DFT (r2SCAN) gives Ba2SnTiO6 (space group #123) (P = 8 GPa) a calculated E_gap of 3.09 eV.
DFT (PBE) gives cubic GeTe (space group Fm-3m) an incompressibility of 49 GPa. Experimentally, GeTe (R3m) has a bulk modulus of 49.9 GPa.
SevenNet-l3i5+D3(BJ) (machine-learned potential) predicts that ordered Mg0.8Cd0.2O (space group #71) (P = 4 GPa) has a lowest ω_opt(Γ) (< 0 if imaginary) of 102.1 1/cm.
DFT (r2SCAN) gives NiTaO4 (space group #65) a calculated E_gap of 0.00 eV.
DFT-LDA predicts that Sn2S2SeTe (space group P3m1) has a density of states within about 0.2 eV of the Fermi energy of 0.244 states/eV per atom.
PBE+rVV10L predicts that delta3-MoN has a density of states within about 0.4 eV of the Fermi energy of 0.407 states/eV per atom.
PET-MAD-S 1.6 (machine-learned potential) gives ordered In0.75Ga0.25Sb (space group #156) (+4.5% (0001) biaxial strain, out-of-plane dimension fixed) a strain energy of 41.15 meV/atom and a mean in-plane stress σ∥ (positive = tensile) of 3.985 GPa.
WC predicts that Ga2AlSb2As (space group #156) has a calculated E_gap of 0.22 eV.
DFT (PBEsol) gives a sheet of HfSSe (+0.8% uniaxial strain along a shortest lattice vector) (remark: doubtful) a CBM effective mass of 0.35 m0.
DFT (PBE) predicts that CdCoO2 (space group #115) (uniaxially strained by +0.5% along [110]) has a calculated E_gap of 0.00 eV.
hybrid DFT (HSE06) gives LaYSc2O6 (space group Cm) a calculated E_gap of 4.77 eV.
DFT (PBE) gives TlLuO2 (space group #166) a calculated minimum direct energy gap of 1.444 eV.